{"formula": "SnGeTi₂O₈", "sg": "Pmmm, orthorhombic", "xc": "r2SCAN", "electron effective mass [m_e]": 0.65}
{"formula": "ordered Hf₀.₂₅Ti₀.₇₅O₂", "sg": "Amm2, orthorhombic", "xc": "r2SCAN", "volume [Å³/atom]": 11.1}
{"formula": "CoRuSi₂", "case": "(001) slab, t ≈ 9 Å, outermost Ru atoms replaced with Pd", "xc": "PBEsol", "work function [eV]": 4.64}
{"formula": "Co₃FeS₈", "sg": "R-3, rhombohedral", "case": "substitutional P impurity at the S site (next to 3 Co and 1 S), 1 in every 16 substituted", "xc": "PBE", "lattice constant a [Å]": 7.719, "lattice constant c [Å]": 9.487, "mean distance from the doped site to its 4 nearest neighbours [Å]": 2.243, "change in volume per atom [%]": -0.772}